{"compound": "clean RuAl(110) surface", "system": "Co atom (bonded to 4 C and Co, and to Ru and Al of the surface) of intact adsorbed dicobalt hexacarbonyl tert-butylacetylene, coverage = 1.00/nm2", "method": "RPBE ΔSCF on r2SCAN+rVV10 geometries", "remark": "not checked against measurements; partly dissociated, with a bond stretched by over 18%; at best metastable, as a reacted form is lower; less sure for a transition metal in a compound", "core-level Co 2p3/2 binding-energy shift (relative to Co bonded to 5 C and Co in gaseous CCTBA, after adding the adsorbate-free surface's work function) [eV]": -3.45}